Al(N(CH3)2)3F adsorbed on Al-terminated Al3Ta(110) by RPBE//rev-vdW-DF2 (remark: the same calculation in rev-vdW-DF2 missed its lab check) -> E_form (ref. Al(s), CH4(g), NH3(g), HF(g), H2(g)) 4.14 eV
SiCl2 adsorbed on Ru/Si-terminated CsCl-type RuSi(110) by detailed balance with unit sticking on optB88-vdW//rev-vdW-DF2 (remark: the same calculation in rev-vdW-DF2 missed its lab check on binding energies) -> log10 k_des (s⁻¹) at 200 °C -8.6, log10 k_des (s⁻¹) at 300 °C -4.2, log10 k_des (s⁻¹) at 400 °C -1.1
InGaZnO4 (indium gallium zinc oxide) (P2/m, monoclinic), substitutional Co impurity at the Ga site, Ga and Zn ordered in rows, charge 0, spin 2, about Cs symmetry, nucleus: Co with 5 O at 1.87 to 2.16 Å, part of the defect and with the most spin by PBEsol on HSE06 geometries -> spin density integrated over the atom's Voronoi cell 2.885 electrons
bare monoclinic HfO2(-111), Br atom (bonded to H, and to Hf of the surface) of intact adsorbed HBr, coverage 0.76 per nm² by PBEsol ΔSCF on r2SCAN+rVV10 geometries (remark: not checked against measurements; at best metastable, as a reacted form is lower) -> Br 3d5/2 BE shift (reference: Br attached to H in HBr vapor) -0.56 eV
trimethylaluminum (TMA) adsorbed on clean GaSb(110), 0.63 intact molecules per nm² by rev-vdW-DF2//r2SCAN+rVV10 (remark: the same calculation in r2SCAN+rVV10 missed its lab check) -> ΔE_ads relative to ½ Al2(CH3)6(g) -0.33 eV
HfZrO4 (Pc), W on Hf's site next to interstitial O, polar orthorhombic phase, Hf and Zr in alternate (001) planes, charge +2, on the O site with 2 Zr at 2.04 to 2.16 Å and 1 Hf at 2.13 Å, atom: Zr with 8 O at 2.09 to 2.32 Å, 2.1 Å from the defect by r2SCAN ΔSCF (remark: such values missed their lab check, which had only other elements) -> ΔBE(Zr 3d) vs. defect-free bulk 0.28 eV, initial-state Zr 3d binding-energy shift with respect to the pristine crystal 0.29 eV, core-hole screening component of the zirconium 3d XPS chemical shift vs. the defect-free crystal -0.01 eV
body-centered cubic quicksilver, r2SCAN-relaxed structure by PBEsol + Boltzmann transport with a constant mean free path (remark: the same calculation in r2SCAN missed its lab check; the lattice has imaginary phonons at 295 K in one or more functionals) -> single-band carrier concentration at 295 K from the absolute value of the mean RH 0.954 ×10²² cm⁻³, Hall-effect mobility at 295 K per nm of carrier mean free path 3.13 cm2/V·s
solid Zn(ptac)2(CH4O)2 (CH4O has SMILES CO), crystalline molecular solid, P-1 symmetry, primitive-cell Z = 1 by r2SCAN-D4//rev-vdW-DF2 (remark: the same calculation in rev-vdW-DF2 missed its lab check on differences between like compounds) -> energy of sublimation in the static-lattice approximation 178.8 kJ mol⁻¹, molar enthalpy of sublimation at T = 298 K, taken as the electronic sublimation energy minus 2RT 173.8 kJ mol⁻¹, dispersion component (D4) of the static energy of sublimation 87.4 kJ mol⁻¹
formation of cyclo[C(CH2CH3)(O)CCCHCHCH]* and H* from cyclo[C(CH2CH3)(O)CCHCHCHCH]* on the Mo(321) facet by RPBE//rev-vdW-DF2 (remark: not checked against measurements) -> energy change of the surface reaction, each species adsorbed on its own -0.78 eV
H⁺ fragment ion production via e⁻ + FeH(CO)2 → Fe(CO)2 + H⁺ + 2e⁻ in the gas phase by CCSD(T)//ωB97X-D3(BJ) (remark: not checked against measurements; a ground state's spin is unsure; spin-contaminated) -> reaction threshold energy from thermochemistry at 0 K 15.82 eV
W(110) (clean surface), surface W atom (bonded to H and 10 W, and to C of the adsorbate; level with the adsorbate-free surface's top heavy atom; one of 3 alike) beside intact adsorbed (2,4-dimethylpentadienyl)(ethylcyclopentadienyl)ruthenium, areal coverage of 0.88 per square nanometer by r2SCAN+rVV10 (remark: partly dissociated, with a bond stretched by over 18%) -> d(W–H) 2.11 Å, d_min(W–W) 2.70 Å, longest W–W bond length 3.20 Å, W–C bond length to the adsorbate 2.36 Å
diamond-cubic germanium, H in an interstitial position, charge state -1 by r2SCAN meta-GGA -> minimum hydrogen–germanium separation r_min 1.67 Å, k_stretch(H–Ge) for the nearest Ge 5.4 eV/Å², 2nd to 4th shortest H–Ge interatomic distance 2.57 Å, H–Ge stretching force constant for the 2nd to 4th nearest Ge atoms -0.3 eV/Å², 5th to 7th shortest H–Ge interatomic distance 2.80 Å, H–Ge stretching force constant for the 5th to 7th nearest Ge atoms 0.9 eV/Å²
hcp elemental sodium by RPBE + Boltzmann transport with electron-phonon scattering (remark: the same calculation in r2SCAN missed its lab check on Hall coefficients for a constant mean free path) -> low-field ordinary Hall constant at 295 K for a field applied along the a direction (positive if hole-like) -2.47 ×10⁻¹⁰ m³/C, weak-field ordinary Hall constant at 295 K for a c-axis field (positive if hole-like) -2.47 ×10⁻¹⁰ m³/C, direction-averaged ordinary low-field Hall coefficient RH at 295 K (negative for electrons) -2.47 ×10⁻¹⁰ m³/C, Hall mobility μH limited by electron-phonon scattering (T = 295 K, from orientationally averaged quantities) 59 cm2/V·s
amorphous Ga2O3 (a-Ga2O3), O atom (bonded to 3 Ga; 3.30 Å from the defect) at an O vacancy holding one H (charge -1; as H on metal; the missing O was bonded to 3 Ga; nearest metals Ga at 1.3 Å, Ga at 1.8 Å, Ga at 2.5 Å, Ga at 3.0 Å and Ga at 3.1 Å) by HSE06 on r2SCAN geometries (remark: such values missed their lab check; a learned potential made the glass; metals trap two of the electrons, and in HSE06 such forms are almost never as stable as charge +1) -> C_Q(¹⁷O) 5.36 MHz
one tantalum atom on an unsupported 1H-phase MoTe2 monolayer with one tellurium vacancy on the upper side by rev-vdW-DF2 on r2SCAN+rVV10 geometries (remark: the same calculation in r2SCAN+rVV10 missed its lab check) -> depth of the deepest binding site below the free-atom energy (positive if bound) 7.10 eV, ETS (through-sheet penetration, free atom = 0) -4.82 eV, energy change from an adatom on the pristine sheet to the most stable site -4.88 eV, transition-state energy for passing through the sheet, relative to an adatom on the pristine sheet -2.59 eV
gaseous GaCl3(OH2), name: aquatrichlorogallium by binary-encounter-Bethe (BEB) theory on Hartree-Fock orbitals with an ωB97M-V threshold (remark: not checked against measurements) -> total cross section for ionization by electron impact at 12 eV 0.0701 Å², total cross section for ionization by electron impact at 15 eV 1.55 Å², total cross section for ionization by electron impact at 20 eV 4.76 Å², total cross section for ionization by electron impact at 30 eV 9.12 Å², total cross section for ionization by electron impact at 50 eV 12.8 Å², total cross section for ionization by electron impact at 70 eV 13.7 Å²
isolated neutral V–Pb atom pair, most stable electronic state found, E = 0 for the dissociated atoms by scalar-relativistic Hartree-Fock (remark: not checked against measurements; lacks spin-orbit coupling, which matters here) -> interaction energy at a separation of 1.6 Å 20.38 eV, interaction energy at a separation of 1.8 Å 9.632 eV, interaction energy at a separation of 2 Å 4.527 eV, interaction energy at a separation of 2.2 Å 1.703 eV, interaction energy at a separation of 2.4 Å 0.221 eV
R3m phase of InGaZnO4 with lutetium impurities occupying 6.25% of the zinc lattice sites (7.7×10²⁰ per cm³), host crystal with unmixed Ga and Zn layers at its undoped r2SCAN lattice constants, regularly spaced neutral dopants, without spin-orbit effects by LAK on r2SCAN geometries (remark: the same calculation in HSE06 missed its lab check) -> calculated doping-induced band gap change between the host-like band edges 0.079 eV
NO adsorbed on Co/Si-terminated CoSi2(110) by rev-vdW-DF2 (remark: this method missed its lab check on binding energies) -> adsorption Gibbs free energy ΔG_ads(T, p) at T = 200 °C and p = 10 Pa, harmonic approximation -0.98 eV, adsorption Gibbs free energy ΔG_ads(T, p) at T = 300 °C and p = 10 Pa, harmonic approximation -0.74 eV, adsorption Gibbs free energy ΔG_ads(T, p) at T = 400 °C and p = 10 Pa, harmonic approximation -0.51 eV
Si–O bond cleavage in Si(OH)F2-OSiH3 (a cluster model of SiO2) by HCl in aqueous solution, 3 more waters included explicitly, 1 mol dm⁻³ etchant with its components already associated, proceeds associatively by PBE0-D3(BJ)/SMD//B3LYP-D4 (remark: this method missed its lab check; the change with temperature is unreliable) -> log10 of the pseudo-first-order Eyring rate constant per bond in s⁻¹ at 80 °C and 1 mol/L preassociated etchant -1.6
Zn2La (Imma, orthorhombic), geometry optimized at the r²SCAN level, axis convention a < c < b by DFT (PBEsol) -> areal ballistic conductance for transport normal to the (111) plane 0.538 ×10¹⁵ S/m²
an isolated pair of neutral In and Sb atoms, lowest electronic state found, head-on collision, by centre-of-mass energy by scalar-relativistic CCSD(T) (remark: not checked against measurements) -> distance of closest approach r0 at E = 1 eV 2.133 Å, distance of closest approach r0 at E = 3 eV 1.987 Å, distance of closest approach r0 at E = 10 eV 1.761 Å, distance of closest approach r0 at E = 30 eV 1.513 Å, distance of closest approach r0 at E = 100 eV 1.235 Å
Cl-covered Si0.5Ge0.5(100)-(2×1) in which both atoms of every dimer carry one Cl each, reaction Cl* + B2H6 → H* + B2H5Cl, 10 Pa gas pressure, 1.22 nm² cell by transition-state theory on rev-vdW-DF2//r2SCAN+rVV10 (remark: this method missed its lab check on sticking probabilities; a lower path may exist; one random arrangement of the alloy) -> activation energy for reaction out of the adsorbed state from the Arrhenius equation at 250 °C 1.56 eV, common logarithm of the forward reaction rate coefficient (per second, from the adsorbed state) at 250 °C -4.0, log10(k_rev/s⁻¹) at 250 °C 1.2, log10 of the reaction probability at 250 °C -17.4
amorphous Si3N4 with surface densities of 4.3 NH2 and 4.3 NH per nm², reaction [C4H10O3Si]H* + Ru(EtCp)2 → [C4H10O3Si]Ru(EtCp)* + EtCpH (Ru(EtCp)2 = bis(ethylcyclopentadienyl)ruthenium) at a full inhibitor layer of butyltrihydroxysilane (bound by Si(nBu)(OH)3 + NH2* → SiC4H11O3* + NH3; 3.4 per nm²), supercell area of 1.16 nm² by r2SCAN+rVV10 (remark: not checked against measurements; its edge-sharing tetrahedra may be unusually reactive; one patch of a glass that a learned potential made; the slab has a lower form) -> transition-state energy relative to the separated reactants 2.16 eV, activation barrier from the adsorbed state 3.12 eV, final-state energy with products adsorbed, relative to reactants at infinite separation 1.48 eV, net reaction energy with reactants and products at infinite separation 2.31 eV
gas-phase ligand-exchange TS for MoCl5 + BH3 → MoHCl4 + BH2Cl, doublet path, step 2 of 2 by ωB97X-D3(BJ) -> r_B–Cl (bond formed during the reaction) 1.77 Å, B-Cl Mayer bond order (bond formed by the reaction) 1.13
elementary step SiClF2* → SiF2* + Cl* on Si-terminated MoSi2(10-11) (hexagonal phase) by harmonic transition-state theory on rev-vdW-DF2 (remark: this method missed its lab check on barriers; the saddle has no imaginary mode on a rigid slab) -> 200 °C forward rate constant, log10(k/s⁻¹) 11.4, 300 °C forward rate constant, log10(k/s⁻¹) 11.6, 400 °C forward rate constant, log10(k/s⁻¹) 11.7, log10(k_rev/s⁻¹) at 300 °C, per site at unit coverages 7.1
the gas-phase reaction PMe2(SMe) → PMe2 + SMe by PBE0-D3(BJ) -> interatomic distance from phosphorus to the sulfur atom of the leaving ligand in the reactant 2.112 Å, cumulative Wiberg-Mayer bond order of the leaving ligand to the remaining fragment 0.98, relaxed bond stiffness (inverse compliance) of the bond being cleaved 230 N/m, sum of Bader atomic charges over the leaving ligand in the reactant -0.39 e, non-ZPE-corrected dissociation energy to fragments in their unrelaxed geometries 290 kJ mol⁻¹
RhAl (rhodium aluminide) (Pm-3m, cubic), Rh-rich by 0.2 at.% by PBEsol + transition-state theory with r2SCAN vibrations (remark: the same calculation in r2SCAN missed its lab check on diffusion in compounds; a lower path may exist) -> -d ln D/d(1/kBT) at 300 °C, D being the net-transport (not tracer) diffusivity of Al 2.11 eV, lg D of Al at 100 °C, mass-transport diffusivity rather than tracer diffusivity, D in cm² s⁻¹ -32.2, lg D of Al at 300 °C, mass-transport diffusivity rather than tracer diffusivity, D in cm² s⁻¹ -22.2, lg D of Al at 400 °C, mass-transport diffusivity rather than tracer diffusivity, D in cm² s⁻¹ -19.5
the gas-phase dissociation YCl2 → YCl + Cl by CCSD(T)//ωB97X-D3(BJ) (remark: not checked against measurements) -> bond cleavage energy at 0 K 4.79 eV
the gas-phase reaction SiMe(OMe)3 → SiMe(OMe)2 + OMe by CCSD(T)//PBE0-D3(BJ) (remark: not checked against measurements) -> bond dissociation enthalpy (BDE) at 298 K 517.6 kJ mol⁻¹
isolated neutral Ni–Re atom pair, most stable electronic state found, E = 0 for the dissociated atoms by scalar-relativistic ωB97M-V (remark: not checked against measurements; lacks spin-orbit coupling, which matters here) -> interaction energy at a separation of 1 Å 139.8 eV, interaction energy at a separation of 1.1 Å 83.85 eV, interaction energy at a separation of 1.2 Å 50.53 eV, interaction energy at a separation of 1.3 Å 30.57 eV, interaction energy at a separation of 1.4 Å 18.55 eV, interaction energy at a separation of 1.5 Å 10.95 eV
reaction Ru(PhEt)(chd)* → Ru(chd)* + PhEt* on Ru(10-15), PhEt: ethylbenzene, chd: 1,3-cyclohexadiene by optB88-vdW//rev-vdW-DF2 (remark: this method puts whole depositions too far uphill; a bond is so stretched that an adsorbate may be little more than its pieces) -> energy change of the surface reaction, each species adsorbed on its own -0.58 eV